Computed values

formula; symmetry; functional; remark; result
Dy2S2ICl; Pmm2, orthorhombic; r²SCAN+rVV10; -; "electron effective mass along the a axis 0.43 m0; electron effective mass along c 0.81 m0; m_e* along b 1.9 m0"
Ca2WO5; P21/c, monoclinic; DFT-r2SCAN; -; "electron effective mass at 2° from the a axis 1.3 m0; m_e* along b 7.6 m0; electron mass 2° off the ab-plane normal 7.8 m0"
Sc3MgHf; P21/m; DFT-r2SCAN; -; "magnitude of the Hf quadrupole coupling constant 349 MHz; frequency of the uppermost Hf NQR line 71.7 MHz"
PdPtZn; I4mm, tetragonal; DFT-r2SCAN; -; "per-atom electron population of the occupied Pd(4d) states 9.5; occupied Pd 4d band center relative to the Fermi level -2.72 eV; per-atom electron population of the occupied Pt(5d) states 9.2; occupied Pt 5d band center relative to the Fermi level -2.98 eV; per-atom electron population of the occupied Zn(3d) states 10; occupied Zn 3d band center relative to the Fermi level -7.23 eV"
LiCe2N3; Immm; DFT-r2SCAN; -; "⟨V_Bader⟩(Li) 4.0 Å³; ⟨V_Bader⟩(Ce) 17.0 Å³; ⟨V_Bader⟩(N) 17.4 Å³"
CdGa2SnAs4; I-42m, tetragonal; r²SCAN+rVV10; -; "Cd-site V_zz -1.84 ×10²¹ V/m²; electric field gradient asymmetry η at the cadmium nucleus 0.00; Ga-site V_zz 1.53 ×10²¹ V/m²; electric field gradient asymmetry η at the gallium nucleus 0.00; magnitude of the Ga quadrupole coupling constant 6.35 MHz; frequency of the uppermost Ga NQR line 3.17 MHz"
EuAgP; P63/mmc; DFT-r2SCAN; metallic, and in good metals electrons carry most of the heat; "K/G 1.69; speed of sound (longitudinal) 4.02 km s⁻¹; v_t 2.31 km s⁻¹; average sound velocity 2.57 km s⁻¹; Debye temp. 272 K; minimum phonon thermal conductivity 0.61 W/m·K"
H2Te2S4; P1, triclinic; r²SCAN+rVV10 shifted to the HSE06 gap; -; "n (λ = 589 nm, E at 19° to c) 2.68; n(589 nm) at 27° from the a axis 3.48; refractive index at 589 nm in a direction 27° from the b axis 3.72"
FePd5Au4; P4/mmm, tetragonal; DFT-r2SCAN; -; volume per atom 15.7 A^3/atom
PtGa5; P21/m, monoclinic; DFT-r2SCAN; -; volume per atom 17.5 A^3/atom
Fe2GeO5; P-1, triclinic; r²SCAN+U; -; bulk modulus 143 GPa
EuLu2Te4; P2/m; r²SCAN+rVV10; -; "Eu-site V_zz -4.72 ×10²¹ V/m²; electric field gradient asymmetry η at the europium nucleus 0.38; magnitude of the Eu quadrupole coupling constant 103 MHz; frequency of the uppermost Eu NQR line 30.1 MHz"
BaRhV2O8; P-3, trigonal; DFT-r2SCAN; -; "average partial charge on barium by Bader partitioning 1.68 e; average partial charge on rhodium by Bader partitioning 1.80 e; average partial charge on vanadium by Bader partitioning 2.24 e; average partial charge on oxygen by Bader partitioning -1.00 e"
La2Nb3Si4; P21/c, monoclinic; DFT-r2SCAN; -; formation energy per atom -0.70 eV atom⁻¹
NiPd3Au4; I4/mmm, tetragonal; DFT-r2SCAN; -; "N_3d(E_F) of Ni in states/(eV·Ni atom) 1.56; N_4d(E_F) of Pd in states/(eV·Pd atom) 0.50; N_5d(E_F) of Au in states/(eV·Au atom) 0.14"
Sr2PtAgIn4; Amm2, orthorhombic; DFT-r2SCAN; -; bulk modulus 50 GPa